First-principles data

| formula | space group | theory | result |
|---|---|---|---|
| CuMg5O6 | C2 | r²SCAN+U | ΔHf -2.66 eV atom⁻¹ |
| AgScSe2(10-12) slab | P-3m1 | r2SCAN | ionization energy 5.72 eV |